Simulation summary

Q: What does PBEsol give for Mg4CdS5 (I-4m2)?
A: The hole mass (harmonic mean over directions) is 0.731 m_e, the shear modulus (Hill average) is 17.94 GPa, the Young's modulus (Hill average) is 48.86 GPa, the elastic constant C11 is 89.80 GPa and the elastic constant C12 is 35.72 GPa.

Task: estimate the LDA result for TiHfN₂BrCl (Pm) (remark: doubtful).
Answer: hole mass (harmonic mean over directions) 0.433 m_e

Task: estimate the LDA result for a two-dimensional (2D) nanosheet of cuprous iodide (CuI) (P3m1) (3 layers).
Answer: hole mass (harmonic mean over directions) 0.522 m_e

Q: What does PBE give for In₂Al₂BP₅ (Cm)?
A: The hole mass (harmonic mean over directions) is 0.259 m_e.

Q: What does r2SCAN give for Ga₃AlCd₂Se₈ (C2)?
A: The hole mass (harmonic mean over directions) is 0.399 m_e and the energy of mixing from CdGa2Se4 and CdAl2Se4 in the I-4 structure is 0.553 meV/atom.

Task: estimate the rSCAN result for Al2AsSb (Pmn21).
Answer: hole mass (harmonic mean over directions) 0.341 m_e

Q: What does rSCAN give for tetragonal strontium hafnium oxide?
A: The hole mass (harmonic mean over directions) is 2.173 m_e.

Task: estimate the PBE+D3(BJ) result for BiTeCl (P63mc).
Answer: hole mass (harmonic mean over directions) 0.704 m_e

Q: What does PBEsol give for yttrium orthoniobate (YNbO₄) (P2₁)?
A: The hole mass (harmonic mean over directions) is 1.725 m_e.

Q: What does mBJ give for SnSi₁₁ (C2)?
A: The hole mass (harmonic mean over directions) is 0.251 m_e.

Q: What does PBE+D3(BJ) give for Zr₂Hf₃S₁₀ (C2/m)?
A: The hole mass (harmonic mean over directions) is 0.641 m_e.

Task: estimate the PBEsol result for SnGeSi6O16 (C2) (remark: doubtful).
Answer: hole mass (harmonic mean over directions) 3.284 m_e

Task: estimate the PBE result for Cd₄TeSSe₂ (Cm) (remark: doubtful: the gap is so narrow that the bands may be inverted).
Answer: hole mass (harmonic mean over directions) 0.151 m_e

Task: estimate the r2SCAN result for Al₄In₄Sc₃YN₁₂ (P3m1).
Answer: hole mass (harmonic mean over directions) 0.727 m_e and energy of mixing from ScInAlN3 and YInAlN3 in the P3m1 structure 8.719 meV/atom

Q: What does LDA+U give for disodium chromate (Na₂CrO₄) (Cmcm)?
A: The hole mass (harmonic mean over directions) is 3.018 m_e.

Q: What does r2SCAN give for a two-dimensional (2D) nanosheet of PtZrSn₂S₄Se₄?
A: The hole mass (harmonic mean over directions) is 0.458 m_e and the highest zone-centre vibration of the computed cell is 304.5 cm⁻¹.